Calculated properties

| Formula | Space group | System | Functional | Remark | Result |
|---|---|---|---|---|---|
| wurtz-stannite AgCd2GaSe4 | Pmn21, No. 31 | conduction-band electrons | HSE06 with spin–orbit coupling | - | thermoelectric power at 300 K and a carrier density of 1e+18 cm⁻³ -224 μV K⁻¹; thermoelectric power at 300 K and a carrier density of 1e+19 cm⁻³ -77 μV K⁻¹ |
| GdYV2O8 | I-4m2, No. 119 | at 300 K | r²SCAN | - | lattice contribution to the thermal conductivity 7.8 W m-1 K-1; isotopically pure lattice thermal conductivity 7.8 W m-1 K-1; lattice thermal conductivity of a polycrystal with 100 nm grains 5.3 W m-1 K-1; thermal diffusivity of the lattice 3.4 mm²/s; volumetric heat capacity at constant volume 2.28 MJ/(m³ K); heat-capacity-weighted anharmonic linewidth-to-frequency ratio in percent 2.0 |
| beta-divanadium pentoxide | - | at 300 K | r2SCAN+rVV10 | - | median group velocity of heat-carrying phonons along the direction of lowest thermal conductivity 2.1 km s⁻¹; median lifetime of the phonons responsible for heat conduction along the hardest heat-flow direction 25 ps |
| LaB2C2 | P4/mbm | - | r²SCAN | - | ΔEf -0.53 eV/atom |
| TmMgSn | I4/mmm | holes | r2SCAN with spin–orbit coupling | The undoped crystal's own electrons and holes change the coefficient by 10 μV/K or more up to 10²⁰ per cm³ at 300 K, up to 10²¹ at 600 K and up to 10²¹ at 900 K, and the second set's often at heavier doping and lower temperature too. Those values hang on the overlap, and on giving electrons and holes the same relaxation time. r2SCAN can close a real gap. In the DFT code and without spin-orbit coupling, HSE06 gives these bands no gap | thermoelectric power at 900 K and a carrier density of 1e+18 cm⁻³ 3 μV K⁻¹; thermoelectric power at 900 K and a carrier density of 1e+19 cm⁻³ 3 μV K⁻¹; thermoelectric power at 900 K and a carrier density of 1e+20 cm⁻³ 4 μV K⁻¹; thermoelectric power at 900 K and a carrier density of 1e+21 cm⁻³ 7 μV K⁻¹ |
| rhombohedral neodymium oxide fluoride | - | at 300 K | r²SCAN | - | phonon frequency at which cumulative κ_lat reaches 50% of the total 69 cm-1; phonon frequency at which cumulative κ_lat reaches 90% of the total 171 cm-1 |
| BiGa2Al(BO3)4 | C2, No. 5 | - | r²SCAN | - | single-crystal elastic constant C46 -10.4 GPa |
| NaGe3P3 | Pmc21, No. 26 | - | r²SCAN | signs depend on the cell's orientation | clamped-ion electro-optic coefficient r33 1.49 pm/V; clamped-ion electro-optic coefficient r13 0.25 pm/V; clamped-ion electro-optic coefficient r42 -0.66 pm/V; clamped-ion electro-optic coefficient r51 0.29 pm/V; clamped-ion electro-optic coefficient r23 -0.85 pm/V |